Computed values

binary-encounter-Bethe (BEB) theory on G0W0 levels//ωB97X-D3(BJ) predicts that gaseous PGMEA (name: 1-methoxy-2-propyl acetate) (remark: not checked against measurements) has an electron-impact total ionization cross section (TICS) at 12 eV of 0.308 Å², an electron-impact total ionization cross section (TICS) at 15 eV of 1.73 Å², an electron-impact total ionization cross section (TICS) at 20 eV of 5.85 Å², an electron-impact total ionization cross section (TICS) at 30 eV of 12.6 Å², an electron-impact total ionization cross section (TICS) at 50 eV of 18.7 Å² and an electron-impact total ionization cross section (TICS) at 70 eV of 20.5 Å².
binary-encounter-Bethe (BEB) theory on G0W0 levels//ωB97X-D3(BJ) predicts that gaseous C2H5Br (name: bromoethane) (remark: not checked against measurements) has an electron-impact total ionization cross section (TICS) at 12 eV of 0.498 Å², an electron-impact total ionization cross section (TICS) at 15 eV of 1.72 Å², an electron-impact total ionization cross section (TICS) at 20 eV of 4.15 Å², an electron-impact total ionization cross section (TICS) at 30 eV of 7.49 Å², an electron-impact total ionization cross section (TICS) at 50 eV of 9.97 Å² and an electron-impact total ionization cross section (TICS) at 70 eV of 10.3 Å².
binary-encounter-Bethe (BEB) theory on G0W0 levels//ωB97X-D3(BJ) predicts that gaseous ZnF(OH) (name: fluoro(hydroxo)zinc) (remark: not checked against measurements) has an electron-impact total ionization cross section (TICS) at 12 eV of 0.0111 Å², an electron-impact total ionization cross section (TICS) at 15 eV of 0.365 Å², an electron-impact total ionization cross section (TICS) at 20 eV of 1.37 Å², an electron-impact total ionization cross section (TICS) at 30 eV of 3.10 Å², an electron-impact total ionization cross section (TICS) at 50 eV of 4.96 Å² and an electron-impact total ionization cross section (TICS) at 70 eV of 5.74 Å².
binary-encounter-Bethe (BEB) theory on G0W0 levels//ωB97X-D3(BJ) predicts that gaseous CoClBr (name: bromochlorocobalt) (remark: not checked against measurements) has an electron-impact total ionization cross section (TICS) at 12 eV of 0.196 Å², an electron-impact total ionization cross section (TICS) at 15 eV of 1.75 Å², an electron-impact total ionization cross section (TICS) at 20 eV of 4.22 Å², an electron-impact total ionization cross section (TICS) at 30 eV of 7.39 Å², an electron-impact total ionization cross section (TICS) at 50 eV of 9.91 Å² and an electron-impact total ionization cross section (TICS) at 70 eV of 10.4 Å².
binary-encounter-Bethe (BEB) theory on G0W0 levels//ωB97X-D3(BJ) predicts that gaseous InOF (name: fluorooxoindium) (remark: not checked against measurements) has an electron-impact total ionization cross section (TICS) at 12 eV of 0.311 Å², an electron-impact total ionization cross section (TICS) at 15 eV of 1.00 Å², an electron-impact total ionization cross section (TICS) at 20 eV of 2.32 Å², an electron-impact total ionization cross section (TICS) at 30 eV of 4.21 Å², an electron-impact total ionization cross section (TICS) at 50 eV of 6.31 Å² and an electron-impact total ionization cross section (TICS) at 70 eV of 7.07 Å².
binary-encounter-Bethe (BEB) theory on G0W0 levels//ωB97X-D3(BJ) gives gaseous La(OH)3 (name: trihydroxolanthanum) (remark: not checked against measurements) an electron-impact total ionization cross section (TICS) at 12 eV of 0.707 Å², an electron-impact total ionization cross section (TICS) at 15 eV of 2.22 Å², an electron-impact total ionization cross section (TICS) at 20 eV of 4.73 Å², an electron-impact total ionization cross section (TICS) at 30 eV of 8.06 Å², an electron-impact total ionization cross section (TICS) at 50 eV of 11.4 Å² and an electron-impact total ionization cross section (TICS) at 70 eV of 12.3 Å².
binary-encounter-Bethe (BEB) theory on G0W0 levels//ωB97X-D3(BJ) predicts that gaseous GeEt3Cl (name: chlorotriethylgermane) (remark: not checked against measurements) has an electron-impact total ionization cross section (TICS) at 12 eV of 0.711 Å², an electron-impact total ionization cross section (TICS) at 15 eV of 3.45 Å², an electron-impact total ionization cross section (TICS) at 20 eV of 9.50 Å², an electron-impact total ionization cross section (TICS) at 30 eV of 18.0 Å², an electron-impact total ionization cross section (TICS) at 50 eV of 24.4 Å² and an electron-impact total ionization cross section (TICS) at 70 eV of 25.4 Å².
binary-encounter-Bethe (BEB) theory on G0W0 levels//ωB97X-D3(BJ) gives gaseous PtO3 (name: platinum trioxide) (remark: not checked against measurements) an electron-impact total ionization cross section (TICS) at 12 eV of 0.0293 Å², an electron-impact total ionization cross section (TICS) at 15 eV of 0.655 Å², an electron-impact total ionization cross section (TICS) at 20 eV of 2.40 Å², an electron-impact total ionization cross section (TICS) at 30 eV of 5.30 Å², an electron-impact total ionization cross section (TICS) at 50 eV of 8.15 Å² and an electron-impact total ionization cross section (TICS) at 70 eV of 9.11 Å².
binary-encounter-Bethe (BEB) theory on Hartree-Fock orbitals with an ωB97M-V threshold gives gaseous SeO2Br2 (name: dibromodioxoselenium) (remark: not checked against measurements) an electron-impact total ionization cross section (TICS) at 12 eV of 0.0232 Å².
binary-encounter-Bethe (BEB) theory on G0W0 levels//ωB97X-D3(BJ) predicts that gaseous GeCl3Br (name: bromotrichlorogermane) (remark: not checked against measurements) has an electron-impact total ionization cross section (TICS) at 12 eV of 0.0995 Å², an electron-impact total ionization cross section (TICS) at 15 eV of 2.17 Å², an electron-impact total ionization cross section (TICS) at 20 eV of 6.50 Å², an electron-impact total ionization cross section (TICS) at 30 eV of 12.1 Å², an electron-impact total ionization cross section (TICS) at 50 eV of 16.2 Å² and an electron-impact total ionization cross section (TICS) at 70 eV of 16.8 Å².
binary-encounter-Bethe (BEB) theory on G0W0 levels//ωB97X-D3(BJ) predicts that gaseous AlBr3(OMe2) (name: tribromo(dimethyl ether)aluminium) (remark: not checked against measurements) has an electron-impact total ionization cross section (TICS) at 12 eV of 1.28 Å², an electron-impact total ionization cross section (TICS) at 15 eV of 4.75 Å², an electron-impact total ionization cross section (TICS) at 20 eV of 10.2 Å², an electron-impact total ionization cross section (TICS) at 30 eV of 17.4 Å², an electron-impact total ionization cross section (TICS) at 50 eV of 22.5 Å² and an electron-impact total ionization cross section (TICS) at 70 eV of 23.1 Å².
binary-encounter-Bethe (BEB) theory on G0W0 levels//ωB97X-D3(BJ) gives gaseous MeSO3H (name: methanesulfonic acid) (remark: not checked against measurements) an electron-impact total ionization cross section (TICS) at 12 eV of 0.00261 Å², an electron-impact total ionization cross section (TICS) at 15 eV of 0.586 Å², an electron-impact total ionization cross section (TICS) at 20 eV of 2.41 Å², an electron-impact total ionization cross section (TICS) at 30 eV of 5.73 Å², an electron-impact total ionization cross section (TICS) at 50 eV of 9.03 Å² and an electron-impact total ionization cross section (TICS) at 70 eV of 10.1 Å².
binary-encounter-Bethe (BEB) theory on Hartree-Fock orbitals with an ωB97M-V threshold gives gaseous SnHCl3 (name: trichlorohydridotin) (remark: not checked against measurements) an electron-impact total ionization cross section (TICS) at 12 eV of 0.0104 Å² and an electron-impact total ionization cross section (TICS) at 15 eV of 1.18 Å².
binary-encounter-Bethe (BEB) theory on G0W0 levels//ωB97X-D3(BJ) predicts that gaseous CrO2(OiPr)2 (name: diisopropoxodioxochromium) (remark: not checked against measurements) has an electron-impact total ionization cross section (TICS) at 12 eV of 0.314 Å², an electron-impact total ionization cross section (TICS) at 15 eV of 2.30 Å², an electron-impact total ionization cross section (TICS) at 20 eV of 7.82 Å², an electron-impact total ionization cross section (TICS) at 30 eV of 16.3 Å², an electron-impact total ionization cross section (TICS) at 50 eV of 24.1 Å² and an electron-impact total ionization cross section (TICS) at 70 eV of 26.3 Å².
binary-encounter-Bethe (BEB) theory on G0W0 levels//ωB97X-D3(BJ) predicts that gaseous TaO2H (name: hydridodioxotantalum) (remark: not checked against measurements) has an electron-impact total ionization cross section (TICS) at 12 eV of 0.128 Å², an electron-impact total ionization cross section (TICS) at 15 eV of 1.33 Å², an electron-impact total ionization cross section (TICS) at 20 eV of 3.33 Å², an electron-impact total ionization cross section (TICS) at 30 eV of 5.84 Å², an electron-impact total ionization cross section (TICS) at 50 eV of 7.95 Å² and an electron-impact total ionization cross section (TICS) at 70 eV of 8.57 Å².
binary-encounter-Bethe (BEB) theory on G0W0 levels//ωB97X-D3(BJ) gives gaseous LuCl3 (name: lutetium trichloride) (remark: not checked against measurements) an electron-impact total ionization cross section (TICS) at 12 eV of 0.0254 Å², an electron-impact total ionization cross section (TICS) at 15 eV of 2.08 Å², an electron-impact total ionization cross section (TICS) at 20 eV of 5.50 Å², an electron-impact total ionization cross section (TICS) at 30 eV of 9.89 Å², an electron-impact total ionization cross section (TICS) at 50 eV of 13.4 Å² and an electron-impact total ionization cross section (TICS) at 70 eV of 14.1 Å².
binary-encounter-Bethe (BEB) theory on G0W0 levels//ωB97X-D3(BJ) gives gaseous AlO2 (name: aluminium dioxide) (remark: not checked against measurements) an electron-impact total ionization cross section (TICS) at 12 eV of 0.276 Å², an electron-impact total ionization cross section (TICS) at 15 eV of 1.03 Å², an electron-impact total ionization cross section (TICS) at 20 eV of 2.39 Å², an electron-impact total ionization cross section (TICS) at 30 eV of 4.21 Å², an electron-impact total ionization cross section (TICS) at 50 eV of 5.82 Å² and an electron-impact total ionization cross section (TICS) at 70 eV of 6.25 Å².
binary-encounter-Bethe (BEB) theory on G0W0 levels//ωB97X-D3(BJ) gives gaseous AcOH (name: acetic acid) (remark: not checked against measurements) an electron-impact total ionization cross section (TICS) at 12 eV of 0.0621 Å², an electron-impact total ionization cross section (TICS) at 15 eV of 0.464 Å², an electron-impact total ionization cross section (TICS) at 20 eV of 1.95 Å², an electron-impact total ionization cross section (TICS) at 30 eV of 4.55 Å², an electron-impact total ionization cross section (TICS) at 50 eV of 7.08 Å² and an electron-impact total ionization cross section (TICS) at 70 eV of 7.88 Å².
binary-encounter-Bethe (BEB) theory on G0W0 levels//ωB97X-D3(BJ) gives gaseous GeH3Br (name: bromogermane) (remark: not checked against measurements) an electron-impact total ionization cross section (TICS) at 12 eV of 0.377 Å², an electron-impact total ionization cross section (TICS) at 15 eV of 1.84 Å², an electron-impact total ionization cross section (TICS) at 20 eV of 4.26 Å², an electron-impact total ionization cross section (TICS) at 30 eV of 7.25 Å², an electron-impact total ionization cross section (TICS) at 50 eV of 9.05 Å² and an electron-impact total ionization cross section (TICS) at 70 eV of 9.05 Å².
binary-encounter-Bethe (BEB) theory on G0W0 levels//ωB97X-D3(BJ) gives gaseous CrF2 (name: chromium difluoride) (remark: not checked against measurements) an electron-impact total ionization cross section (TICS) at 12 eV of 0.0973 Å², an electron-impact total ionization cross section (TICS) at 15 eV of 0.425 Å², an electron-impact total ionization cross section (TICS) at 20 eV of 1.63 Å², an electron-impact total ionization cross section (TICS) at 30 eV of 3.41 Å², an electron-impact total ionization cross section (TICS) at 50 eV of 5.18 Å² and an electron-impact total ionization cross section (TICS) at 70 eV of 5.94 Å².
binary-encounter-Bethe (BEB) theory on G0W0 levels//ωB97X-D3(BJ) gives gaseous AsO2Br (name: bromodioxoarsenic) (remark: not checked against measurements) an electron-impact total ionization cross section (TICS) at 12 eV of 0.0101 Å², an electron-impact total ionization cross section (TICS) at 15 eV of 0.965 Å², an electron-impact total ionization cross section (TICS) at 20 eV of 3.17 Å², an electron-impact total ionization cross section (TICS) at 30 eV of 6.29 Å², an electron-impact total ionization cross section (TICS) at 50 eV of 9.05 Å² and an electron-impact total ionization cross section (TICS) at 70 eV of 9.75 Å².
binary-encounter-Bethe (BEB) theory on G0W0 levels//ωB97X-D3(BJ) gives gaseous BMe2(tBu) (name: (tert-butyl)dimethylborane) (remark: not checked against measurements) an electron-impact total ionization cross section (TICS) at 12 eV of 0.385 Å², an electron-impact total ionization cross section (TICS) at 15 eV of 2.28 Å², an electron-impact total ionization cross section (TICS) at 20 eV of 7.17 Å², an electron-impact total ionization cross section (TICS) at 30 eV of 14.1 Å², an electron-impact total ionization cross section (TICS) at 50 eV of 19.5 Å² and an electron-impact total ionization cross section (TICS) at 70 eV of 20.5 Å².
binary-encounter-Bethe (BEB) theory on G0W0 levels//ωB97X-D3(BJ) gives gaseous GaH3(thf) (name: trihydrido(tetrahydrofuran)gallium) (remark: not checked against measurements) an electron-impact total ionization cross section (TICS) at 12 eV of 0.613 Å², an electron-impact total ionization cross section (TICS) at 15 eV of 2.21 Å², an electron-impact total ionization cross section (TICS) at 20 eV of 5.72 Å², an electron-impact total ionization cross section (TICS) at 30 eV of 11.0 Å², an electron-impact total ionization cross section (TICS) at 50 eV of 15.5 Å² and an electron-impact total ionization cross section (TICS) at 70 eV of 16.5 Å².
binary-encounter-Bethe (BEB) theory on G0W0 levels//ωB97X-D3(BJ) predicts that gaseous WF6(PMe3) (name: hexafluoro(trimethylphosphine)tungsten) (remark: not checked against measurements) has an electron-impact total ionization cross section (TICS) at 12 eV of 0.136 Å², an electron-impact total ionization cross section (TICS) at 15 eV of 0.905 Å², an electron-impact total ionization cross section (TICS) at 20 eV of 5.17 Å², an electron-impact total ionization cross section (TICS) at 30 eV of 12.7 Å², an electron-impact total ionization cross section (TICS) at 50 eV of 20.0 Å² and an electron-impact total ionization cross section (TICS) at 70 eV of 22.6 Å².
binary-encounter-Bethe (BEB) theory on G0W0 levels//ωB97X-D3(BJ) gives gaseous ScHCl2 (name: dichlorohydridoscandium) (remark: not checked against measurements) an electron-impact total ionization cross section (TICS) at 12 eV of 0.143 Å², an electron-impact total ionization cross section (TICS) at 15 eV of 1.93 Å², an electron-impact total ionization cross section (TICS) at 20 eV of 4.79 Å², an electron-impact total ionization cross section (TICS) at 30 eV of 8.21 Å², an electron-impact total ionization cross section (TICS) at 50 eV of 10.6 Å² and an electron-impact total ionization cross section (TICS) at 70 eV of 11.0 Å².
binary-encounter-Bethe (BEB) theory on G0W0 levels//ωB97X-D3(BJ) gives gaseous SbFBr2 (name: dibromofluoroantimony) (remark: not checked against measurements) an electron-impact total ionization cross section (TICS) at 12 eV of 0.550 Å², an electron-impact total ionization cross section (TICS) at 15 eV of 2.59 Å², an electron-impact total ionization cross section (TICS) at 20 eV of 5.87 Å², an electron-impact total ionization cross section (TICS) at 30 eV of 10.0 Å², an electron-impact total ionization cross section (TICS) at 50 eV of 13.0 Å² and an electron-impact total ionization cross section (TICS) at 70 eV of 13.4 Å².
binary-encounter-Bethe (BEB) theory on G0W0 levels//ωB97X-D3(BJ) gives gaseous Si(NH2)(OMe)3 (name: aminotrimethoxysilane) (remark: not checked against measurements) an electron-impact total ionization cross section (TICS) at 12 eV of 0.446 Å², an electron-impact total ionization cross section (TICS) at 15 eV of 2.03 Å², an electron-impact total ionization cross section (TICS) at 20 eV of 6.02 Å², an electron-impact total ionization cross section (TICS) at 30 eV of 12.3 Å², an electron-impact total ionization cross section (TICS) at 50 eV of 18.1 Å² and an electron-impact total ionization cross section (TICS) at 70 eV of 19.6 Å².
binary-encounter-Bethe (BEB) theory on G0W0 levels//ωB97X-D3(BJ) predicts that gaseous ZnClBr (name: bromochlorozinc) (remark: not checked against measurements) has an electron-impact total ionization cross section (TICS) at 12 eV of 0.185 Å², an electron-impact total ionization cross section (TICS) at 15 eV of 1.73 Å², an electron-impact total ionization cross section (TICS) at 20 eV of 4.14 Å², an electron-impact total ionization cross section (TICS) at 30 eV of 7.31 Å², an electron-impact total ionization cross section (TICS) at 50 eV of 9.76 Å² and an electron-impact total ionization cross section (TICS) at 70 eV of 10.2 Å².
binary-encounter-Bethe (BEB) theory on Hartree-Fock orbitals with an ωB97M-V threshold predicts that gaseous HfCl3(OiPr) (name: trichloro(isopropoxo)hafnium) (remark: not checked against measurements) has an electron-impact total ionization cross section (TICS) at 12 eV of 0.206 Å² and an electron-impact total ionization cross section (TICS) at 15 eV of 1.89 Å².